| Compound | System | Functional | Remark | Marcus barrier height for hole trapping at the defect with charge +1 [eV] |
|---|---|---|---|---|
| monoclinic hafnium(IV) oxide | Ni_Hf defect, net spin 2 μB at charge +2 and 1 μB at charge +1 | DFT-HSE06 | the same atoms are lower as another defect; the carrier changes its orbital on the way; a real capture probably passes through an excited state; the host also self-traps holes; from an extrapolated curve; such barriers missed their lab check, and real ones can be far lower | 0.11 |